Simulation summary

hybrid DFT (HSE06) predicts that Ti on Si's site next to a vacancy of Si in 4H-SiC (P63mc) (4H polytype, charge -2, spin 1, on the hexagonal site of Si and the quasi-cubic site of Si, about Cs symmetry, nucleus: Si with 4 C at 1.84 to 1.90 Å, 3.7 Å from the atom with the most spin, mean of 2 alike) (remark: the isotropic part lacks core polarization) has an A_iso(²⁹Si) of 11.7 MHz and an axial spin-dipolar term b of the ²⁹Si A-tensor (A∥ = a_iso + 2b) of -0.42 MHz.
r2SCAN on HSE06 geometries gives a substitutional Cd atom in Si (charge -1, spin 1/2, about Cs symmetry, nucleus: Si with 4 Si at 2.35 to 2.36 Å, 6.07 Å from the atom with the most spin, mean of 2 alike) (remark: sensitive to the k-mesh; the isotropic part lacks core polarization) an A_iso(²⁹Si) of -12.2 MHz and an axial spin-dipolar term b of the ²⁹Si A-tensor (A∥ = a_iso + 2b) of -3.49 MHz.
DD-PBE0 on HSE06 geometries predicts that N on O's site next to P on Si's site in alpha-quartz SiO2 (P3221) (charge -1, spin 1/2, about C1 symmetry, nucleus: Si with 4 O at 1.60 to 1.62 Å, 2.99 Å from the atom with the most spin) (remark: this charge is never the stable one; the isotropic part lacks core polarization) has an A_iso(²⁹Si) of 11.1 MHz and an axial spin-dipolar term b of the ²⁹Si A-tensor (A∥ = a_iso + 2b) of 0.47 MHz.
r2SCAN on HSE06 geometries gives P incorporated on the Si sublattice in β-Si3N4 (charge -2, spin 1/2, about C1 symmetry, nucleus: Si with 4 N at 1.72 to 1.75 Å, 2.59 Å from the atom with the most spin) (remark: this charge is never the stable one; the isotropic part lacks core polarization) an A_iso(²⁹Si) of -11.4 MHz and an axial spin-dipolar term b of the ²⁹Si A-tensor (A∥ = a_iso + 2b) of -2.24 MHz.